First-principles data

gallium zinc oxide (amorphous, 5 Ga per 1 Zn), O atom (neighbours Ga at 1.89 Å (which has 5 O), Ga at 1.91 Å (3 O), Ga at 2.02 Å (5 O), Zn at 2.39 Å (5 O); 2.32 Å from the defect) at an O vacancy (charge +1; the missing O was bonded to 3 Ga; nearest metals Ga at 1.6 Å, Ga at 2.7 Å, Ga at 2.8 Å, Ga at 3.1 Å and Ga at 3.4 Å) by HSE06 on r2SCAN geometries (remark: a learned potential made the glass; this form is never the stable one in HSE06) → net s spin on the atom (in its PAW sphere) 0.008 electrons, net p spin on the atom (in its PAW sphere) 0.048 electrons
a-InGaZnO<sub>4</sub> (cooling rate 270 K/ps), O atom (neighbours Zn at 1.87 Å (which has 4 O), Zn at 1.93 Å (4 O), In at 2.09 Å (6 O); 2.57 Å from the defect) at interstitial H (charge 0; as H on metal; nearest metals Zn at 1.7 Å, Zn at 1.9 Å, In at 2.7 Å, Ga at 2.9 Å and Ga at 3.1 Å) by LAK on r2SCAN geometries (remark: a learned potential made the glass; the structure isn't a minimum in HSE06; this form is never the stable one in HSE06) → net s spin on the atom (in its PAW sphere) 0.003 electrons, net p spin on the atom (in its PAW sphere) 0.107 electrons
In-Ga-Zn oxide (amorphous, 4:1:1 metal atomic ratio), In atom (neighbours O at 2.05, 2.07, 2.12 and 2.26 Å; nearest metal Ga at 3.07 Å; 2.07 Å from the defect) at an O vacancy (charge +1; the missing O was bonded to 4 In; nearest metals In at 1.8 Å, In at 2.1 Å, In at 2.2 Å, In at 2.6 Å and In at 3.6 Å) by LAK on r2SCAN geometries (remark: a learned potential made the glass; this form is never the stable one in HSE06) → net s spin on the atom (in its PAW sphere) 0.020 electrons, net p spin on the atom (in its PAW sphere) 0.027 electrons, net d spin on the atom (in its PAW sphere) 0.011 electrons
amorphous In-Zn oxide (In:Zn = 1:3), In atom (neighbours O at 2.00, 2.07, 2.11, 2.23 and 2.24 Å; nearest metal In at 3.18 Å; 3.2 Å from the defect) at interstitial H (charge 0; as H on metal; nearest metals Zn at 1.7 Å, Zn at 1.8 Å, Zn at 2.8 Å, Zn at 2.9 Å and In at 2.9 Å) by HSE06 on r2SCAN geometries (remark: a learned potential made the glass; the structure isn't a minimum in HSE06; this form is never the stable one in HSE06) → net s spin on the atom (in its PAW sphere) -0.001 electrons, net p spin on the atom (in its PAW sphere) -0.001 electrons, net d spin on the atom (in its PAW sphere) 0.000 electrons
gallium zinc oxide (amorphous, 2 Ga per 1 Zn), O atom (neighbours Ga at 1.85 Å (which has 3 O), Ga at 1.86 Å (4 O), Zn at 1.90 Å (4 O); 2.89 Å from the defect) at an O vacancy (charge +1; the missing O was bonded to 2 Ga and 1 Zn; nearest metals Ga at 1.6 Å, Zn at 2.0 Å, Ga at 2.5 Å, Zn at 2.9 Å and Ga at 3.1 Å) by HSE06 on r2SCAN geometries (remark: a learned potential made the glass; this form is never the stable one in HSE06) → net s spin on the atom (in its PAW sphere) 0.005 electrons, net p spin on the atom (in its PAW sphere) 0.042 electrons
In-Ga-Zn oxide (amorphous, 1:3:2 metal atomic ratio), Ga atom (neighbours O at 1.84, 1.84 and 1.89 Å; H at 1.97 Å; nearest metal Ga at 2.85 Å; 1.79 Å from the defect) at an O vacancy holding one H (charge 0; as H on metal; the missing O was bonded to 3 Ga; nearest metals Ga at 1.8 Å, Ga at 1.8 Å, Ga at 2.0 Å, Ga at 3.5 Å and Zn at 3.5 Å) by HSE06 on r2SCAN geometries (remark: a learned potential made the glass; it may ionize in a larger cell; this form is never the stable one in HSE06) → net s spin on the atom (in its PAW sphere) 0.035 electrons, net p spin on the atom (in its PAW sphere) 0.037 electrons, net d spin on the atom (in its PAW sphere) 0.015 electrons
indium zinc oxide (amorphous, 1 In per 5 Zn), In atom (neighbours O at 2.05, 2.06, 2.10, 2.22 and 2.42 Å; nearest metal Zn at 2.92 Å; 4.22 Å from the defect) at interstitial H (charge 0; as H on metal; nearest metals Zn at 1.7 Å, Zn at 1.7 Å, Zn at 2.4 Å, Zn at 2.5 Å and Zn at 2.9 Å) by LAK on r2SCAN geometries (remark: a learned potential made the glass; the structure isn't a minimum in HSE06; this form is never the stable one in HSE06) → net s spin on the atom (in its PAW sphere) -0.001 electrons, net p spin on the atom (in its PAW sphere) 0.000 electrons, net d spin on the atom (in its PAW sphere) 0.001 electrons
In-Ga-Zn oxide (amorphous, 2:1:2 metal atomic ratio), In atom (neighbours O at 2.06, 2.09, 2.12, 2.17 and 2.29 Å; nearest metal In at 3.00 Å; 2.29 Å from the defect) at an O vacancy (charge +1; the missing O was bonded to 2 In and 2 Zn; nearest metals In at 2.3 Å, In at 2.3 Å, Zn at 2.7 Å, Zn at 3.1 Å and In at 3.7 Å) by HSE06 on r2SCAN geometries (remark: a learned potential made the glass; it may ionize in a larger cell; this form is never the stable one in HSE06) → net s spin on the atom (in its PAW sphere) 0.010 electrons, net p spin on the atom (in its PAW sphere) 0.002 electrons, net d spin on the atom (in its PAW sphere) 0.002 electrons